[LDA (VWN)] IrMo2Si3 [No. 123], ε_biax = +3% in the (110) plane: density of states within about 0.2 eV of the Fermi level = 0.670 states/eV per atom
[PBEsol] InMn [No. 191]: density of states within about 0.2 eV of the Fermi level = 1.046 states/eV per atom, spin polarisation near the Fermi level = -51.23 %, largest spin moment on one atom = 2.851 μB
[PBEsol] LaLi4Rh2 [No. 139]: density of states within about 0.2 eV of the Fermi level = 0.823 states/eV per atom
[r2SCAN+SOC] B6TaW2 [No. 166]: density of states within about 0.2 eV of the Fermi level = 0.287 states/eV per atom
[WC] BaCuLaO4 [No. 107]: density of states within about 0.2 eV of the Fermi level = 0.270 states/eV per atom
[SCAN+rVV10] B4Rh2Ta [No. 71]: density of states within about 0.2 eV of the Fermi level = 0.210 states/eV per atom
[PBEsol] Sn2Si2Ge [R3m], -2.4% uniaxial strain along [0001], other dimensions held: density of states within about 0.2 eV of the Fermi level = 0.059 states/eV per atom, energy relative to the unstrained cell = 6.301 meV/atom, uniaxial stress, positive in tension = -3.263 GPa
[r2SCAN+SOC] dihafnium nitride [No. 166]: density of states within about 0.2 eV of the Fermi level = 0.716 states/eV per atom, mean Fermi velocity = 3.818 10⁵ m/s, energy relative to the P-3m1 structure = 105.0 meV/atom